Computed values

r2SCAN meta-GGA run on MnCl4 (#15), neutral Mn vacancy defect (VMn), 30-atom cell finished: total spin moment per cell = 15 Bohr magnetons, maximum local spin moment = 2.866 Bohr magnetons
r²SCAN+rVV10 run on ZrMo4 (I4/m), (100) surface, 10.7 Å film finished: density of electronic states g(E) within roughly 0.2 eV on either side of the Fermi level = 0.834 states/eV per atom